With rev-vdW-DF2//r2SCAN+rVV10, we obtain for the reaction O-H* + HfCp(NMe2)3 → O-Hf(C5H5)(NMe2)2* + HNMe2 (HfCp(NMe2)3 = (cyclopentadienyl)tris(dimethylamido)hafnium) at a full inhibitor layer of benzotriazole (bound by benzotriazole + OH* → C6H4N3* + H2O; 2.1 per nm²), less one molecule per cell, on OH-terminated amorphous SiO₂ (4.1 OH nm⁻²) (in-plane cell area 1.45 nm²) (remark: not checked against measurements; from a constrained structure, not a true saddle; one patch of a glass that a learned potential made; the reference layer relaxed to a lower form; the slab has a lower form) a saddle-point energy relative to the isolated reactants of -0.91 eV and a ΔETS = ETS(with inhibitor) − ETS(without inhibitor), best site on each surface of 0.55 eV. Calculations on the cobalt interstitial in zinc blende boron phosphide with r²SCAN yield a net atomic charge of Co from Bader analysis, defect charge state +1 of 0.47 e, a net atomic charge of Co from Bader analysis, defect charge state 0 of 0.28 e and a net atomic charge of Co from Bader analysis, defect charge state -1 of 0.12 e. Calculations on the gas-phase DEA channel AlH₃(thf) + e⁻ → AlH₃⁻ + THF (thf: tetrahydrofuran) with B2GP-PLYP-D3(BJ)//ωB97X-D3(BJ) (remark: not checked against measurements) yield a thermodynamic energy threshold E_thr at 0 K of 0.79 eV. Calculations on Ni migration by the vacancy mechanism in WC (P-6m2) (on C's site, paired with a vacancy of C, rich limits set by the pure elements or spontaneous vacancies, ignoring other compounds) with RPBE on r2SCAN geometries (remark: the same calculation in r2SCAN missed its lab check; diffusion in real samples may be far faster) yield a Q with thermal equilibrium vacancies (W-rich limit) of 4.08 eV and a Q with thermal equilibrium vacancies (C-rich limit) of 4.49 eV. With r²SCAN, we obtain for PtAl2 (Fm-3m) (fluorite-type structure, in tension along [110], other stresses relaxed) a transverse strain perpendicular to the loading direction and to [001] at 1% tensile strain of -0.2 %, a transverse strain perpendicular to the loading direction and to [001] at 2.5% tensile strain of -0.5 %, a transverse strain perpendicular to the loading direction and to [001] at 5% tensile strain of -1.1 %, a transverse strain perpendicular to the loading direction and to [001] at 7.5% tensile strain of -1.7 %, a transverse strain perpendicular to the loading direction and to [001] at 10% tensile strain of -2.2 % and a transverse strain perpendicular to the loading direction and to [001] at 12.5% tensile strain of -2.5 %. With PBEsol, we obtain for rutile TiO2 ((111) film at +3% biaxial strain, space group Cc) (remark: not checked against measurements) a minimum Γ-point optical phonon wavenumber (24-atom cell, without LO/TO splitting) of 50 cm⁻¹ and a maximum zone-center optical frequency ω_max for the 24-atom cell excluding LO-TO splitting of 770 cm⁻¹. Calculations on the hydrogen interstitial in α-alumina (charge +1, C1 symmetry, local vibrational mode: the highest of 3, mainly a stretch of O-H) with RPBE at r2SCAN's lattice (remark: rough, as the stretch pulls hard on its neighbours) yield a harmonic wavenumber of 3013 cm⁻¹. Calculations on tmeda adsorbed on Co/Si-terminated CoSi(100) precovered with 15.4 Si per nm² (1.56 nm² cell, tmeda: tetramethylethylenediamine) with RPBE//rev-vdW-DF2 (remark: the same calculation in rev-vdW-DF2 missed its lab check on clean surfaces; the surface itself rearranges; an adsorbed state may be short-lived; the layer is metastable; the clean surface's cell may differ in width) yield a ΔΔE_ads vs. clean surface (positive = weaker binding) of 0.46 eV. Calculations on the reaction Ti(N(CH3)2)2(NH3)Cl* → Ti(N(CH3)2)2(NH3)* + Cl* on N/Ti-terminated TiN(100) with rev-vdW-DF2 yield a Ti-Cl bond length in the transition state (breaking bond) of 3.89 angstrom, an absolute value of the transition-state imaginary frequency, frozen slab of 44 cm⁻¹, a Bader charge on the adsorbate in the transition state (net) of -0.31 e and a zero-point energy correction to the forward activation energy of -0.03 eV. With RPBE-D3//r2SCAN+rVV10, we obtain for HfCp2Cl2 adsorbed on β-Si3N4(0001) with 6.0 F and 6.0 NH per nm² (non-dissociative adsorption, θ = 0.67 nm⁻²) (remark: not checked against measurements) an adsorption energy, defined as E(adsorbate/surface) − E(surface) − E(free adsorbate) of -0.66 eV. Calculations on the reconstructed clean β-Ga₂O₃(010) surface after adsorption of 15.3 HF molecules per nm² (1.37 nm² slab cell) with r2SCAN+rVV10 (remark: a rebuilt layer, which a real surface needn't reach) yield a vacuum level offset between the modified and unmodified surfaces (modified minus unmodified), referenced to the bulk-like region of the slab of -0.42 eV. With r2SCAN on HSE06 geometries, we obtain for the nitrogen interstitial in IGZO (P2/m) (Ga and Zn ordered in rows, charge +1, spin 1, about Cs symmetry, nucleus: In with 5 O at 2.09 to 2.26 Å and 1 N at 2.26 Å, 2.26 Å from the atom with the most spin, mean of 2 alike) (remark: this charge is never the stable one; the isotropic part lacks core polarization) a ¹¹⁵In isotropic hyperfine constant of 55.0 MHz and a ¹¹⁵In dipolar hyperfine coupling T (A∥ = A_iso + 2T) of 12.0 MHz. Calculations on a pair made of a substitutional aluminum impurity and the fluorine interstitial in diamond cubic silicon (Fd3̄m) (charge 0, C1 symmetry, local vibrational mode: the only one, an asymmetric Si-F-Al stretch) with PBEsol at r2SCAN's lattice yield a harmonic mode frequency ω (64-site supercell, Brillouin zone sampled at one point) of 650 cm⁻¹. Calculations on C₂H₂ on clean Rh(111) (non-dissociative adsorption, θ = 1.01 nm⁻²) with RPBE (remark: the same calculation in r2SCAN+rVV10 missed its lab check) yield an adsorption energy, defined as E(adsorbate/surface) − E(surface) − E(free adsorbate) of -2.12 eV. Calculations on Cu-segregated Ru(0001)/3C-SiC(111) coincidence interface, Si-terminated (one solute atom per 0.76 nm², with SiC strained 1.4% and 1.4% to fit a 4:3 surface-cell match at 30° rotation) with r²SCAN (remark: not checked against measurements; an idealized interface, with no sites tried inside the SiC; includes a transfer of charge that parted faces wouldn't have) yield a ΔE_seg (free surface) for a solute moving from a bulk Ru substitutional site onto the SiC fracture surface, negative if bound of -0.55 eV. Calculations on a substrate-free film of 6 cation layers cut parallel to (101̄0) from a wurtzite-type GaN crystal (P63mc) (clean surface) with r2SCAN+rVV10 (remark: not checked against measurements; the k-mesh can miss a band edge) yield an Eea relative to the bulk conduction-band edge (mean of both sides) of 3.77 eV. Calculations on the SiO₂/4H-SiC(112̄0) interface with one nearby C atom replaced by Si (in 4H-SiC, 6.8 Å from interface 2, site coordinated by 4 Si) with TASK (remark: one site in one model; the same calculation in HSE06 missed its lab check) yield a +1/0 trap level above the valence band edge of 4H-SiC of 0.04 eV. Calculations on gaseous Ru(CO)4(NCMe) (name: (acetonitrile)tetracarbonylruthenium) with ωB97M-V without VV10//ωB97X-D3(BJ) yield a permanent dipole moment of 7.45 D. With PBEsol, we obtain for monoclinic HfO₂, space group P21/c, doped with scandium (6.25% of cation sites) and containing 1.56% compensating oxygen vacancies (no applied stress, one SQS realization with cell contents Hf₃₀Sc₂O₆₃) (remark: not checked against measurements) a shortest axis of the pseudocubic unit cell of 5.104 angstrom, an intermediate-length cell edge in the pseudocubic setting of 5.168 angstrom and a maximum pseudocubic lattice parameter of 5.271 angstrom. Calculations on the reactant complex of the gas-phase protolysis InF3 + HCl → InClF2 + HF (singlet) with r2SCAN-D4//ωB97X-D3(BJ) (remark: not checked against measurements) yield a ΔH_298 with respect to the isolated reactants of -53.5 kJ mol⁻¹. With HSE06 (partly with r2SCAN force constants) + T-matrix and Boltzmann transport, we obtain for the zinc interstitial in 4H-silicon carbide (P6₃mc) (4H polytype, +2 charge state, defect concentration 1×10²⁰ cm⁻³, free-carrier scattering neglected, directionally averaged) (remark: the same calculation in r2SCAN missed its lab check on dopants that give free carriers; the defect's scattering is probably a little low) a lattice thermal conductivity at room temperature with a boundary scattering length of 20 nm of 23.5 W/m-K, a lattice thermal conductivity at room temperature with a boundary scattering length of 100 nm of 47.3 W/m-K and a lattice thermal conductivity at room temperature with a boundary scattering length of 1000 nm of 82.2 W/m-K. With optB88-vdW//rev-vdW-DF2, we obtain for cyclo[C(CHCH₂)CHCHCHCH](ads) + O(ads) → cyclo[C(CHCH)CHCHCHCH](ads) + OH(ads) on Co(0001) (remark: the same calculation in rev-vdW-DF2 missed its lab check) a transition-state energy relative to the separately adsorbed reactants of 1.16 eV. With PBEsol on r2SCAN+rVV10 geometries, we obtain for a free-standing (0001) film of 10 cation layers cut from layered hexagonal (P63/mmc) ZnO (indexed on a 3.4 × 3.4 × 4.4 Å cell, bare) (remark: not checked against measurements) a γ_surf (mean of both faces) of 0.47 J m⁻², an energy relative to bulk wurtzite (P63mc) of 181.6 meV per cation, an energy of the crystal that it was cut from relative to the bulk wurtzite (P63mc) phase of 122.7 meV per cation and an absolute value of the vacuum-level discontinuity across the film of 0.00 eV. With r²SCAN, we obtain for RhAl(110) / SiO₂(0001) α-quartz (O-terminated) coincidence interface containing interstitial C (most stable interstitial site, 1.25 nm² per solute atom, 10:6 coincidence of surface unit cells, 0° in-plane rotation, strain in SiO₂ of 0.9% and -1.1%) (remark: not checked against measurements; an idealized interface, with no sites tried inside the SiO2; the partner has distorted) a segregation energy, E_seg, with the solute at an interstitial site in bulk RhAl as reference (negative for attraction) of -4.10 eV. Calculations on the monocation [Ni(C₅H₇O₂)(H₂O)₄]⁺ in water solution (octahedral, triplet, ligand bound by 2 carbonyl O; ligand, in any protonation state: acetylacetonate) with B3LYP-D4/C-PCM with no outer waters yield a bond length from Ni to the ligand's carbonyl O of 1.997 Å, a shortest Ni–Ow bond distance of 2.113 angstrom and a Ni–H2O bond length (max) of 2.123 angstrom. With r2SCAN-D4//PBE0-D3(BJ), we obtain for the gas-phase reaction Si(OiPr)4 + NH3 → Si(NH2)(OiPr)3 + iPrOH (remark: not checked against measurements) a heat of reaction at 298 K (ΔH, negative if exothermic) of 56.7 kJ mol⁻¹. With RPBE on r2SCAN+rVV10 geometries, we obtain for one Sn atom on free-standing pristine monolayer 1H-WSe2 (remark: the same calculation in r2SCAN+rVV10 missed its lab check) an adsorption energy at the most stable site, relative to the isolated atom (positive = bound) of 0.46 eV and a ΔETS for atom permeation, referenced to the gas-phase atom of 4.91 eV. With LAK + Boltzmann transport, we obtain for Al-terminated θ-CuAl2(001) under a thin melt-quenched Al2O3 layer (49×10¹⁸ atoms/m² layer, arithmetic mean of 2 samples, lateral supercell area 144 Å²) (remark: the same calculation in r2SCAN missed its lab check on pure metals; a learned potential made the layer) a drift-momentum loss fraction 1 − p on electron scattering (specular = 0) of 0.732 and a Δρ·d per surface, thick-film limit of 14.81 μΩ cm nm. With r²SCAN, we obtain for one nitrogen atom captured by a single vacancy in molybdenum (Im3̄m) (remark: not checked against measurements) a log10 of the vacancy-to-host-atom ratio at which half of the nitrogen is trapped at 100 °C of -27.0, a log10 of the vacancy-to-host-atom ratio at which half of the nitrogen is trapped at 400 °C of -15.1 and a log10 of the vacancy-to-host-atom ratio at which half of the nitrogen is trapped at 800 °C of -9.5. With CCSD(T)//ωB97X-D3(BJ), we obtain for the gas-phase dissociation Hf(NEt2) → Hf + NEt2 (remark: not checked against measurements; an atom's spin-orbit lowering may be too small) a BDE(0 K) of 3.99 eV. Calculations on anatase TiO₂ co-doped with 1 Ta on Ti and 1 N on O sites per 16 formula units (lowest arrangement found, stress-free, space group Pm, the ideal anatase cell's axes a ≤ b, single domain at 0 K and fixed strain) with LDA (remark: the same calculation in r2SCAN+rVV10 missed its lab check) yield a dielectric constant along b between fields of ±1 MV/cm of 55.5, a change in b-axis polarization from 0 to 1 MV/cm, for the stiffer sign of the field of 4.82 μC/cm2, an energy stored per unit volume in a 1 MV/cm field along the stiffer of the ±b directions of 2.40 J/cm³, a b-axis polarization induced by a 1 MV/cm field of the softer polarity of 4.84 μC/cm2 and an energy storage density at 1 MV/cm along b, in the softer direction of 2.40 J/cm³. With transition-state theory on r2SCAN+rVV10, we obtain for the reaction Hf(NMe2)4 → C8H23HfN4* + H* (by C-H scission; Hf(NMe2)4 = tetrakis(dimethylamido)hafnium) at a full inhibitor layer of benzenethiol (bound by PhSH → C6H5* + S* + ½ H2; 1.9 per nm²) on Ru (0001), bare (1.57 nm² surface unit cell, gas-phase pressure of 10 Pa) (remark: not checked against measurements; the inhibitors move aside, over an unknown barrier; with estimated vibrations) a kB T² d ln k/dT for the reaction from the adsorbed state at 250 °C of 1.08 eV, a base-10 logarithm of the Arrhenius A factor for reaction from the adsorbed precursor state in s⁻¹ at 250 °C of 8.6, a log10 of the forward rate constant from the adsorbed state (s⁻¹) at 250 °C of -1.8, a log kb (base 10, backward reaction, s⁻¹) at 250 °C of 5.1 and a base-10 logarithm of the reactive sticking coefficient, 250 °C of -13.0.